PBEsol gives NiF3 in Pm-3m (cell parameters taken from TiF3) a bulk modulus K of 27 GPa. PBEsol gives CaB2S4 in Cccm a bulk modulus K of 53 GPa. HSE06 gives LaW2SiGeC in P4mm a bulk modulus K of 188 GPa. SevenNet-l3i5 (machine-learned potential) predicts that Ba2Mg2Sb2O in I4/mmm has a bulk modulus K of 42 GPa. PET-OMat-S (machine-learned potential) gives Mg3Zn2S2Te3 in Imm2 a bulk modulus K of 44 GPa. PBEsol gives Sr2Cu2GaGe3 in Amm2 a bulk modulus K of 68 GPa. PET-OMat-S (machine-learned potential) predicts that PtNi5Si6 in Pmm2 (remark: doubtful) has a bulk modulus K of 172 GPa. PET-OMat-S (machine-learned potential) gives Ti3Ru2Al in P4/mmm (on the lattice of Ti3Cu2Al) a bulk modulus K of 150 GPa.